Computed values

r²SCAN run on AgZnInTe3 in Cm finished: ΔHf = -0.4 eV/atom
vdW-DF3-opt1 run on Ga2Sb2Te5Se in P1 (remark: doubtful: it includes the strain energy of another functional's geometry) finished: ΔHf = -0.1 eV/atom
RPA@PBEsol run on Mn2CoIn in F-43m (remark: doubtful: it includes the strain energy of another functional's geometry) finished: ΔHf = 0.0 eV/atom
PBE+U run on Ba2MnTaO6 in I4/mmm finished: ΔHf = -3.1 eV/atom